Simulation summary

| Formula | Case | Theory | Remark | Zero-point energy correction at the permeation transition state relative to the free gas [eV] |
|---|---|---|---|---|
| one O<sub>2</sub> molecule on H-terminated porous monolayer h-BN (free-standing, ten-atom two-fused-ring pore, 8 rim atoms with one H each) | inequivalent top and bottom sides of the relaxed defect, top assigned to one of them by convention | r2SCAN+rVV10 | the molecule can also react with the sheet | 0.018 |